Simulation summary

Task: estimate the r²SCAN result for a boron atom occupying an aluminum lattice site next to a gallium atom occupying an aluminum lattice site in 2H-aluminium nitride (defect charge +1, C1 point symmetry).
Answer: average distance between the defect B atom and 3 neighboring N atoms 1.528 Å and net integrated spin magnetization 1 μB